Calculated properties

formula & symmetry & system & method & remark & result & experiment \\
\hline
tetragonal TaNi & P4/nmm, no. 129 & - & EAM (force field) & - & cell volume per atom 14.2 Å³/atom & - \\
Na3La3S3Te2Se & Cm & - & r2SCAN & - & directionally averaged hole effective mass (harmonic mean) 0.871 m₀ & - \\
trigonal Ni2CuGa3 & P-3m1, no. 164 & - & PBEsol & - & elastic stiffness constant C33 260.2 GPa; elastic stiffness constant C44 37.74 GPa; VRH Poisson's ratio 0.379; longitudinal wave speed c_L in a polycrystal 4.918 km/s; aggregate shear-wave velocity V_S 2.174 km/s; θ_D from the mean sound velocity 317.4 K & - \\
Ni2AuIn & P4/mmm & - & optB88-vdW & - & E_form -0.10 eV atom⁻¹ & - \\
Cd2SSe & P-4m2 & - & GW (G₀W₀@PBEsol) & - & computed E_g (direct) 1.357 eV & - \\
ScCdAg2 & P4mm & - & r2SCAN & - & cell volume per atom 19.4 Å³/atom & - \\
monoclinic Li2SiO3 & Cc, no. 9 & - & r2SCAN & - & electron effective mass m* 0.55 m₀ & - \\
orthorhombic MnPt5 & Cmmm, no. 65 & biaxially strained by +1% in the (010) plane & HISS & - & magnetic moment per atom 1.09 μ_B/atom & - \\
tetragonal RhSn2 & I4/mcm, no. 140 & biaxially strained by -1% in the (001) plane & r2SCAN & - & cell parameter a 6.370 Å; lattice parameter c 5.759 Å; D_calc 9.672 g/cm3; average nearest-neighbor distance 2.787 Å; min. Rh–1NN distance 2.787 Å; maximum distance from Rh to its first-shell neighbors 2.880 Å & unstrained RhSn2 (CoGe2 type): density = 9.39 g/cm³ (low-temperature form); unstrained RhSn2 (high-temperature form, CuAl2 type (C16), I4/mcm): a = 6.412, c = 5.655 Å (X-ray diffraction) \\
monoclinic BaCaNi & P2_1/m, no. 11 & ε_[100] = -2%, uniaxial & r2SCAN & without LO-TO splitting & highest-frequency Γ mode without LO–TO splitting 181 cm-1 & - \\
tetragonal Ir2CoAl3 & P4/mmm, no. 123 & - & r2SCAN & - & E_form -0.89 eV atom⁻¹ & - \\
cubic TaCu3 & Pm-3m, no. 221 & - & rev-vdW-DF2 & without LO-TO splitting & highest-frequency Γ mode without LO–TO splitting 171 cm-1 & - \\